First-principles data

rev-vdW-DF2 gives the reaction Pt(acac)* → Pt(CH3C(O)CHC(CH2)O)* + H* on Si-terminated PtSi(011) (axes b < a < c) (acac: acetylacetonate) (remark: this method missed its lab check; the barrier may be too low, as DFT didn't follow the whole path) an activation barrier from the adsorbed reactant of 1.06 eV.
ωB97M-V//ωB97X-D3(BJ) predicts that the gas-phase dissociation GeCl3(OPh) → GeCl3 + OPh (remark: not checked against measurements) has a bond dissociation energy at 0 K of 2.82 eV.